Simulation summary

[HSE06 on r2SCAN geometries] amorphous InGaZnO4 of low density (5.53 g/cm³), O atom (bonded to 1 In and 2 Ga at 1.85 to 2.28 Å), defect-free, quenched sample 4 (remark: such values missed their lab check; a learned potential made the glass): electric quadrupole coupling constant C_Q of the O-17 nucleus = 5.85 MHz